Calculated properties

SnCSi$_6$ (P-42m); PET-OMAD-S (machine-learned potential); mean atomic volume: 19 Å^3/atom
L12 Ni$_3$Fe (Pm-3m); GGA-PBEsol; bulk modulus B$_0$: 228 GPa
ordered Mg$_{0.5}$Zn$_{0.5}$Rh$_2$O$_4$ (F-43m); r²SCAN; direction-averaged hole mass m$_h$ (harmonic mean): 2.244 m₀
w-BN (P63mc), (11-20) surface, 7.6 Å film; LDA; electron affinity χ: 3.1 eV; vs observed: BN (cubic, F-43m): electron affinity -0.3 eV
ordered Sn$_{0.25}$Si$_{1.25}$Ge$_{0.5}$C (P3m1), phosphorus dopant on a germanium site (P$_{\mathrm{Ge}}$) (3-fold site), 12.5% P doping; PBE+D3; density of electronic states g(E) within roughly 0.4 eV on either side of the Fermi level: 0.183 states/eV per atom
GaAl$_2$P$_2$As (Imm2), (010)-oriented surface, 17.6-Å-thick slab; HSE06@PBE; calculated E$_g$: 1.6 eV
WMoN2 (P3m1); SevenNet-0 (machine-learned potential); formation energy: -0.2 eV/atom
In4GaP5 (R3m); GGA-PBE (remark: without LO-TO splitting); ω$_{max}$(Γ): 345 1/cm
In3GaN4 (Cm), (010) surface, 3.4 Å film; optB88-vdW (remark: doubtful: it includes the strain energy of another functional's geometry); γ$_{surf}$: 1.3 J/m2
Ga$_2$Sc$_2$Li (P4/mbm); GGA-PBE (remark: without LO-TO splitting); ω$_{max}$(Γ): 392 1/cm
PbB$_2$SnO$_6$ (R-3), neutral boron monovacancy (V$_{\mathrm{B}}$), supercell of 40 atoms; GGA-PBE; net μ$_{spin}$ per cell: 1 μ_B; largest on-site spin moment: 0.198 μ_B
MgCd3O4 (Amm2); PBEsol+D3; calculated E$_g$: 0.3 eV
ordered Ge$_{0.25}$Si$_{0.75}$ (R3m), (11-20)-oriented surface, slab thickness 7.8 Å, H-passivated; RPBE; calculated E$_g$: 1.2 eV
ordered Hf$_{0.25}$Ti$_{0.75}$O$_2$ (P2); HSE; calculated largest E$_g$ near the Fermi energy: 4.203 eV; calculated electronic gap between occupied and empty levels: 4.203 eV
ordered Mg$_{0.2}$Zn$_{0.4}$Cd$_{0.4}$O (Cm); GGA-PBEsol; m$_e$*: 0.11 m₀
ordered In$_{2.5}$Ga$_{0.5}$N$_2$As (P31m), selenium dopant on an arsenic site (Se$_{\mathrm{As}}$), 1 out of 6; rSCAN; calculated electronic gap between occupied and empty levels: 0.000 eV